Simulation summary

Calculations on a S dopant on an O site (S_{O}) in monoclinic HfO₂ (#14) (charge +1, spin 1/2, on the O site with 3 Hf at a mean 2.08 Å, about C1 symmetry, nucleus: O with 3 Hf at 2.07 to 2.14 Å, 2.58 Å from the atom with the most spin) with PBEsol on HSE06 geometries (remark: this charge is never the stable one) yield an isotropic ¹⁷O hyperfine coupling a of -4.36 MHz, an axial ¹⁷O hyperfine coupling b (A∥ = a + 2b) of -5.30 MHz, a quadrupole coupling eQVzz/h of ¹⁷O of -1.11 MHz and a net spin on the atom (in its Voronoi cell) of 0.034 electrons. With PBEsol on HSE06 geometries, we obtain for a P dopant on an O site (P_{O}) in alpha-quartz SiO₂ (charge +1, spin 1, about C1 symmetry, nucleus: O with 2 Si at 1.60 to 1.63 Å, 3.02 Å from the atom with the most spin) (remark: the ground state is unsure) an isotropic ¹⁷O hyperfine coupling a of -10.1 MHz, an axial ¹⁷O hyperfine coupling b (A∥ = a + 2b) of -3.31 MHz, a quadrupole coupling eQVzz/h of ¹⁷O of -4.54 MHz and a net spin on the atom (in its Voronoi cell) of 0.048 electrons. With DFT-HSE06, we obtain for an interstitial W atom (Wᵢ) in sapphire (Al₂O₃) (charge +1, spin 1/2, about Ci symmetry, nucleus: O with 4 Al at 1.86 to 2.22 Å and 1 W at 2.13 Å, 2.13 Å from the atom with the most spin, mean of 2 alike) an isotropic ¹⁷O hyperfine coupling a of -1.71 MHz, an axial ¹⁷O hyperfine coupling b (A∥ = a + 2b) of -5.97 MHz, a quadrupole coupling eQVzz/h of ¹⁷O of -1.45 MHz, a field-gradient asymmetry η of 0.49, a net spin on the atom (in its Voronoi cell) of 0.049 electrons and a net p spin on the atom (in its PAW sphere) of 0.017 electrons. With DFT-HSE06, we obtain for a Mg dopant on a Sn site (Mg_{Sn}) in rutile SnO₂ (charge 0, spin 1, about C2v symmetry, nucleus: O with 2 Sn at 2.03 Å and 1 Mg at 2.07 Å, 2.89 Å from the atom with the most spin, mean of 2 alike) an isotropic ¹⁷O hyperfine coupling a of -3.88 MHz, an axial ¹⁷O hyperfine coupling b (A∥ = a + 2b) of -2.61 MHz, a quadrupole coupling eQVzz/h of ¹⁷O of 5.57 MHz, a field-gradient asymmetry η of 0.64, a net spin on the atom (in its Voronoi cell) of 0.040 electrons and a net s spin on the atom (in its PAW sphere) of 0.001 electrons.